Computed values

TaCoNiAl in F-43m, (110) surface, 6.3 Å film by LDA (remark: doubtful: it includes the strain energy of another functional's geometry) -> γ$_{surf}$ 2.32 J m⁻²
Al3 Ca2 Pd1(10$\bar{1}$0) slab in P6$_3$/mmc, no. 194, 14.5 Å slab by HSE06 (remark: doubtful: it includes the strain energy of another functional's geometry) -> γ$_{surf}$ 0.84 J m⁻²
Ba2 Ir1 Ni1 Zn6(10$\bar{1}$0) slab in R$\bar{3}$m, no. 166, 7.6 Å slab by HISS (remark: doubtful: it includes the strain energy of another functional's geometry) -> γ$_{surf}$ 0.96 J m⁻²
Nb1 O1(110) slab in Pm$\bar{3}$m, no. 221, 6.9 Å slab by PBEsol -> γ$_{surf}$ 2.79 J m⁻²
MnFe7 in I4/mmm, (100) surface, 9.9 Å film by r²SCAN (remark: doubtful) -> γ$_{surf}$ 2.40 J m⁻²
Ga1 Hf3 Sb2 Zr3(10$\bar{1}$0) slab in P$\bar{6}$2m, no. 189, 13.0 Å slab by PET-OMAD-S (machine-learned potential) -> γ$_{surf}$ 1.59 J m⁻²
Co4 Ir1 Ni2(11$\bar{2}$0) slab in R3m, no. 160, 5.1 Å slab by r²SCAN -> γ$_{surf}$ 2.45 J m⁻²
Ni2 Si1(10$\bar{1}$0) slab in P$\bar{6}$2m, no. 189, 11.1 Å slab by r2SCAN+rVV10 (remark: doubtful: it includes the strain energy of another functional's geometry) -> γ$_{surf}$ 2.59 J m⁻²
Ga1 K1 Se2(001) slab in C2/c, no. 15, 5.4 Å slab by optB88-vdW (remark: doubtful: it includes the strain energy of another functional's geometry) -> γ$_{surf}$ 0.41 J m⁻²
PtNi3 in C2/m, (010) surface, 7.8 Å film by mBEEF (remark: doubtful: it includes the strain energy of another functional's geometry) -> γ$_{surf}$ 2.24 J m⁻²
Zr2Ti3Ni2 in C2/m, (010) surface, 9.7 Å film by PBEsol -> γ$_{surf}$ 2.13 J m⁻²
Ca1 La1 Si2(001) slab in Cmcm, no. 63, 16.4 Å slab by MACE-MPA-0 (machine-learned potential) -> γ$_{surf}$ 0.96 J m⁻²
Sc6 Si1 Zn5(010) slab in Cmmm, no. 65, 14.0 Å slab by r²SCAN -> γ$_{surf}$ 1.48 J m⁻²
Ag1 Au6 Sn8(10$\bar{1}$1) slab in R$\bar{3}$, no. 148, 13.1 Å slab by r2SCAN+SOC (remark: doubtful: it includes the strain energy of another functional's geometry) -> γ$_{surf}$ 0.43 J m⁻²
Al2 As1 In3 N4(11$\bar{2}$0) slab in R3m, no. 160, 3.5 Å slab by SCAN+rVV10 (remark: doubtful: it includes the strain energy of another functional's geometry) -> γ$_{surf}$ 0.93 J m⁻²
Nb5Cr4Fe in P4/mmm, (101) surface, 6.0 Å film by HSE06 (remark: doubtful: it includes the strain energy of another functional's geometry) -> γ$_{surf}$ 2.02 J m⁻²
Al5 Co4 V1(101) slab in P4/mmm, no. 123, 5.5 Å slab by PET-OMat-S (machine-learned potential) -> γ$_{surf}$ 2.46 J m⁻²
β-LiSn(001) slab in I4$_1$/amd, no. 141, 4.3 Å slab by r2SCAN+SOC (remark: doubtful: it includes the strain energy of another functional's geometry) -> γ$_{surf}$ 0.47 J m⁻²
Cu1 Mo1 Pt2(110) slab in P4/mmm, no. 123, 7.8 Å slab by LDA (remark: doubtful: it includes the strain energy of another functional's geometry) -> γ$_{surf}$ 2.80 J m⁻²
Pt2 Ta1(110) slab in I4/mmm, no. 139, 7.2 Å slab by MACE-MPA-0 (machine-learned potential) -> γ$_{surf}$ 1.73 J m⁻²
Ag1 Al2 Co1(110) slab in Fm$\bar{3}$m, no. 225, 6.4 Å slab by r²SCAN -> γ$_{surf}$ 1.20 J m⁻²
Fe4 Mo1(110) slab in I4/m, no. 87, 13.5 Å slab by EAM (force field) -> γ$_{surf}$ 1.76 J m⁻²
ordered Ga$_{0.5}$Al$_{0.5}$N(010) slab in Pna2$_1$, no. 33, 6.3 Å slab by r²SCAN -> γ$_{surf}$ 2.23 J m⁻²
Rh2 Sr1(10$\bar{1}$0) slab in P6$_3$/mmc, no. 194, 9.3 Å slab by PBEsol -> γ$_{surf}$ 1.20 J m⁻²